{"formula": "AuGaSe2", "sg": "C2", "xc": "r2SCAN meta-GGA", "net magnetization [Bohr magnetons per atom]": 0.00}
{"formula": "Li4Nb2Ni3O16Pd3", "sg": "Cm", "xc": "r2SCAN+U", "net magnetization [Bohr magnetons per atom]": 0.00}
{"formula": "NiO6Sc3", "sg": "P-3m1", "xc": "r2SCAN+U", "remark": "the magnetic order is undecided", "net magnetization [Bohr magnetons per atom]": 0.10}
{"formula": "As3Au5Ge2", "sg": "I4/mmm", "xc": "r2SCAN+rVV10", "net magnetization [Bohr magnetons per atom]": 0.00}
{"formula": "Cu4GeO6", "sg": "C222", "xc": "r2SCAN+U+rVV10", "net magnetization [Bohr magnetons per atom]": 0.00}
{"formula": "GdO4Ru", "sg": "Pca21", "xc": "r2SCAN meta-GGA", "net magnetization [Bohr magnetons per atom]": 0.00}
{"formula": "HfZn3", "sg": "Fm-3m", "xc": "r2SCAN meta-GGA", "net magnetization [Bohr magnetons per atom]": 0.00}
{"formula": "Ga2RhV", "sg": "P21", "xc": "r2SCAN meta-GGA", "net magnetization [Bohr magnetons per atom]": 0.00}
{"formula": "BIn2", "sg": "C2", "xc": "r2SCAN meta-GGA", "net magnetization [Bohr magnetons per atom]": 0.00}
{"formula": "BaSe4SnZn", "sg": "Ama2", "xc": "r2SCAN meta-GGA", "net magnetization [Bohr magnetons per atom]": 0.00}
{"formula": "GeO12PdRu2Sm2", "sg": "P312", "xc": "r2SCAN+rVV10", "remark": "4f moments left out", "net magnetization [Bohr magnetons per atom]": 0.00}
{"formula": "BaCV", "sg": "P42/mmc", "xc": "r2SCAN meta-GGA", "net magnetization [Bohr magnetons per atom]": 0.00}
{"formula": "Ag2Mo3Si5", "sg": "Pmmn", "xc": "r2SCAN meta-GGA", "net magnetization [Bohr magnetons per atom]": 0.00}
{"formula": "Ga3P2Rh", "sg": "P63/mmc", "xc": "r2SCAN+rVV10", "net magnetization [Bohr magnetons per atom]": 0.00}
{"formula": "Ga2Sn3Sr", "sg": "P6522", "xc": "r2SCAN meta-GGA", "net magnetization [Bohr magnetons per atom]": 0.00}
{"formula": "BLa7", "sg": "C2/m", "xc": "r2SCAN meta-GGA", "net magnetization [Bohr magnetons per atom]": 0.00}
{"formula": "Ti2SiN4", "sg": "P-4m2", "xc": "r2SCAN meta-GGA", "net magnetization [Bohr magnetons per atom]": 0.00}
{"formula": "Nb2O5V", "sg": "P1", "xc": "r2SCAN+U", "net magnetization [Bohr magnetons per atom]": 0.00}
{"formula": "Mo9Ge", "sg": "P21/m", "xc": "r2SCAN meta-GGA", "net magnetization [Bohr magnetons per atom]": 0.00}
{"formula": "Ba2VO4", "sg": "P21/c", "xc": "r2SCAN+U", "remark": "the magnetic order is undecided", "net magnetization [Bohr magnetons per atom]": 0.00}
{"formula": "Fe3Ni2Si3", "sg": "P63/mcm", "xc": "DFT (PBEsol)", "net magnetization [Bohr magnetons per atom]": 0.00}
{"formula": "SbPO4", "sg": "P4/nmm", "xc": "r2SCAN+rVV10", "net magnetization [Bohr magnetons per atom]": 0.00}
{"formula": "CuCoAsO5", "sg": "P21/c", "xc": "r2SCAN+U+rVV10", "remark": "the magnetic order is undecided", "net magnetization [Bohr magnetons per atom]": 0.00}
{"formula": "CrNV", "sg": "P4/nmm", "xc": "r2SCAN meta-GGA", "net magnetization [Bohr magnetons per atom]": 0.00}